Computed values

According to PBEsol, AgNi (R-3m, No. 166) ([0001] axis strained uniaxially by +1%) has a ⟨ε<sub>⊥</sub>⟩ of -0.251 %.

At the PBE level, FMn<sub>7</sub>NaO<sub>7</sub> (P3m1, No. 156) ([0001] axis strained uniaxially by +0.8%) (remark: not the ground state) shows a ⟨ε<sub>⊥</sub>⟩ of -0.272 %.

According to PBE, Sc2InGaO6 (P-3m1) (-1.5% uniaxial strain along [11-20]) has a ⟨ε<sub>⊥</sub>⟩ of 0.674 %.

At the PBEsol level, w-AlN ([0001] axis strained uniaxially by +1%) shows a ⟨ε<sub>⊥</sub>⟩ of -0.199 %.

At the PBE level, SrPbSn2O6 (I-42m) (-1% uniaxial strain along [110]) shows a ⟨ε<sub>⊥</sub>⟩ of 0.263 %.

According to PBE, C<sub>2</sub>SiTi (P6<sub>3</sub>mc, No. 186) ([0001] axis strained uniaxially by +3%) has a ⟨ε<sub>⊥</sub>⟩ of -0.578 %.

At the PBE+D3(BJ) level, HfTi4Se10 (P-3m1) (-1.5% uniaxial strain along [1-100]) shows a ⟨ε<sub>⊥</sub>⟩ of 0.288 %.

At the PBE level, ordered Cd<sub>0.25</sub>Zn<sub>0.75</sub>Te (P3m1, No. 156) ([0001] axis strained uniaxially by +0.5%) shows a ⟨ε<sub>⊥</sub>⟩ of -0.117 %.

According to PBE+D3(BJ), SnReS₂Se₂ (P3m1) (-1% uniaxial deformation along [112̄0]) has a ⟨ε<sub>⊥</sub>⟩ of 0.470 %.

At the PBE level, MoN<sub>2</sub>Nb (P-3m1, No. 164) ([0001] axis strained uniaxially by -3%) shows a ⟨ε<sub>⊥</sub>⟩ of 0.808 %.

At the PBEsol level, hexagonal Br<sub>3</sub>CdCs ([0001] axis strained uniaxially by -0.5%) shows a ⟨ε<sub>⊥</sub>⟩ of 0.085 %.

At the PBEsol level, Cu<sub>2</sub>P<sub>2</sub>Zr (P-3m1, No. 164) ([0001] axis strained uniaxially by +1.2%) (remark: doubtful) shows a ⟨ε<sub>⊥</sub>⟩ of -0.311 %.

According to PBEsol, CdHg<sub>4</sub>InSr<sub>2</sub> (R-3m, No. 166) ([1-100] axis strained uniaxially by -0.8%) has a ⟨ε<sub>⊥</sub>⟩ of 0.299 %.

According to PBEsol, CoFeMn (P3m1, No. 156) ([11-20] axis strained uniaxially by +2.4%) (remark: doubtful) has a ⟨ε<sub>⊥</sub>⟩ of -0.466 %.

At the PBEsol level, ordered In<sub>0.5</sub>Al<sub>0.5</sub>N (P3m1, No. 156) ([0001] axis strained uniaxially by +1%) shows a ⟨ε<sub>⊥</sub>⟩ of -0.248 %.

According to PBEsol, C<sub>8</sub>Ta<sub>5</sub>Zr<sub>3</sub> (R-3m, No. 166) ([0001] axis strained uniaxially by +1.6%) has a ⟨ε<sub>⊥</sub>⟩ of -0.399 %.

According to PBE, In2SbAs (P-4m2) (+1.5% uniaxial strain along [001]) has a ⟨ε<sub>⊥</sub>⟩ of -0.501 %.

According to r²SCAN, C<sub>5</sub>GeSi<sub>6</sub> (P31m, No. 157) ([11-20] axis strained uniaxially by -1.5%) has a ⟨ε<sub>⊥</sub>⟩ of 0.217 %.

According to PBEsol, Zr3Fe4Sb2 (P-62m) (+3% uniaxial strain along [11-20]) has a ⟨ε<sub>⊥</sub>⟩ of -0.873 %.

According to PBE, ordered Cd<sub>0.5</sub>Mg<sub>0.5</sub>S<sub>0.5</sub>Se<sub>0.5</sub> (P3m1, No. 156) ([1-100] axis strained uniaxially by +1%) has a ⟨ε<sub>⊥</sub>⟩ of -0.339 %.

According to r²SCAN, InN<sub>4</sub>Y<sub>3</sub> (R-3m, No. 166) ([0001] axis strained uniaxially by -0.8%) has a ⟨ε<sub>⊥</sub>⟩ of 0.168 %.

According to PBE, ScSr2TaO6 (Pmm2) (+0.5% uniaxial strain along [100]) has a ⟨ε<sub>⊥</sub>⟩ of -0.115 %.

According to PBEsol, O<sub>8</sub>Si<sub>3</sub>Ti (R3m, No. 160) ([1-100] axis strained uniaxially by -4.5%) has a ⟨ε<sub>⊥</sub>⟩ of 1.560 %.

At the PBE level, hexagonal MnTe ([1-100] axis strained uniaxially by +0.5%) shows a ⟨ε<sub>⊥</sub>⟩ of -0.150 %.

According to PBE, Hf<sub>3</sub>N<sub>5</sub>V<sub>2</sub> (R-3m, No. 166) ([0001] axis strained uniaxially by +3%) has a ⟨ε<sub>⊥</sub>⟩ of -1.137 %.

According to r²SCAN, C<sub>2</sub>SiZr (P6<sub>3</sub>mc, No. 186) ([0001] axis strained uniaxially by -1.5%) has a ⟨ε<sub>⊥</sub>⟩ of 0.394 %.

At the PBE level, Zn3Si2GeN6 (P31m) (+1.6% uniaxial strain along [11-20]) shows a ⟨ε<sub>⊥</sub>⟩ of -0.387 %.

At the r²SCAN level, Ge<sub>3</sub>Ti<sub>3</sub>V<sub>2</sub> (P6<sub>3</sub>/mcm, No. 193) ([0001] axis strained uniaxially by -1.6%) shows a ⟨ε<sub>⊥</sub>⟩ of 0.174 %.

According to PBEsol, alpha-BiFeO<sub>3</sub> ([1-100] axis strained uniaxially by -1%) has a ⟨ε<sub>⊥</sub>⟩ of 0.418 %.

At the PBE level, CoGa<sub>5</sub>Ti (P4/mmm, No. 123) ([001] axis strained uniaxially by +2%) shows a ⟨ε<sub>⊥</sub>⟩ of -0.599 %.

According to PBEsol, SeTe<sub>5</sub>Zn<sub>6</sub> (P3m1, No. 156) ([1-100] axis strained uniaxially by +1%) has a ⟨ε<sub>⊥</sub>⟩ of -0.280 %.

At the PBEsol level, C11b CuHf<sub>2</sub> ([001] axis strained uniaxially by -1.2%) shows a ⟨ε<sub>⊥</sub>⟩ of 0.433 %.